- CaCo₂O₆ [P3̄1m]: PBEsol+SOC magnetic moment 0.44 μB per atom
- BiNb₂Rh₂Sb [P4̄m2]: PBEsol+SOC magnetic moment 0.00 μB per atom
- Ir2Au [Fd-3m]: PBEsol+SOC magnetic moment 0.00 μB per atom
- Fe₃V [Pm3̄m], uniaxial strain ∥ [111]: +0.5%: r2SCAN+SOC (remark: doubtful) magnetic moment 1.19 μB per atom
- S₃Se₃V₂Zr [P3m1]: M06-SX magnetic moment 0.23 μB per atom
- CoCu₅ [P4/mmm]: PBEsol+SOC magnetic moment 0.28 μB per atom
- Br₄FeLi [I4̄]: PBEsol+U magnetic moment 0.83 μB per atom
- AsF₆Fe [R3̄]: LDA (remark: not the ground state) magnetic moment 0.62 μB per atom
- CrNNi₂Pt [P4/mmm]: rev-vdW-DF2 magnetic moment 0.47 μB per atom
- GdOSbTa [P4/nmm]: PBEsol+U magnetic moment 1.74 μB per atom
- VPtTe4 [P-3m1]: PBEsol magnetic moment 0.27 μB per atom
- SrTiF5 [C2/c], at 6 GPa: HSE06 magnetic moment 0.14 μB per atom
- CeLiS₂ [R3̄m]: HSE03 magnetic moment 0.25 μB per atom
- Co₅MnPt₂ [I4/mmm]: WC magnetic moment 1.56 μB per atom
- L21 Co₂GeMn, -4.5% biaxial strain parallel to (001), zero out-of-plane strain: PBEsol magnetic moment 1.25 μB per atom; vs experiment: unstrained Co2GeMn (Fm-3m): saturation moment per atom 1.33 μB (bulk)
- Ba₂F₂FeO₂ [I4/mmm]: r2SCAN-L magnetic moment 0.53 μB per atom
- MnV2 [I41/amd]: PBEsol magnetic moment 0.51 μB per atom
- HgMn₃Te₄ [P1], uniaxial strain ∥ [010]: -1.5%: r2SCAN magnetic moment 0.00 μB per atom
- CoMn₂Zn [P4mm]: HSE06 magnetic moment 2.62 μB per atom
- LiCo2GaSe4 [I-42m]: PBEsol+SOC magnetic moment 0.00 μB per atom
- F₄MoN₂ [P1̄], +1.6% strain along [100], no Poisson relaxation: rVV10 magnetic moment 0.29 μB per atom
- FeKO₆Sc₂ [R3̄], constrained to the KLa₂FeO₆ lattice: TPSSh magnetic moment 0.30 μB per atom
- B₂Fe₂Ni [P2/m]: PBEsol magnetic moment 0.58 μB per atom
- FeIn₂ [Fmmm]: vdW-DF-cx (remark: not the ground state) magnetic moment 0.00 μB per atom
- Co₂Mo [Immm]: PBEsol magnetic moment 0.31 μB per atom
- Ga₂MnRu₃ [P3̄m1]: r2SCAN+SOC magnetic moment 0.40 μB per atom
- AgAuNi₂ [Fm3̄m]: LAK magnetic moment 0.29 μB per atom
- AlFeMn [P4/nmm]: LDA magnetic moment 0.35 μB per atom
- Au₂CuFe [P4/mmm]: r2SCAN+rVV10 magnetic moment 0.80 μB per atom
- CrF₅Rb₂ [P4/mmm], biaxial ε_∥ = +1.5%, (001) plane: LDA magnetic moment 0.00 μB per atom
- MnCo2Sn [Fm-3m], +3% biaxial strain in the (001) plane: LDA magnetic moment 1.25 μB per atom; vs experiment: unstrained MnCo2Sn (Fm-3m): saturation moment per atom 1.27 μB
- Lu₂Mn₃NiSi₄ [C222]: HSE06 magnetic moment 1.23 μB per atom